DFT results

When the band of the rock of CH3 bonded to C (mixed with the C-C stretch of CH3 bonded to C; rock of CH3 bonded to N; the 2nd highest in wavenumber of 4 such; 5 modes per cell) at the reacting site after the step Hf(NEtMe)4 → Hf(NEtMe)3* + NEtMe* on bare p(2x2) Si(100) slab with buckled Si–Si dimers (lateral cell size 1.2 nm²) is calculated with GGA-PBEsol (remark: not checked against measurements; the product may have lower forms), the I_IR per cell (E ⊥ surface) is 0.8 km/mol.
We ran r2SCAN+rVV10 on the band of the bend of OH bonded to Si (mixed with the Si-O stretch of OH bonded to Si; the lower in wavenumber of 2 such; 3 modes per cell) at the reacting site before the step O-H* + Si(nPr)Cl3 → O-SiCl3* + C3H8 on α-cristobalite SiO2(101) surface with 4.9 single silanol groups per nm² (lateral cell size 1.6 nm²) (remark: not checked against measurements) and found that its I_IR per cell (E ⊥ surface) is 230 km/mol.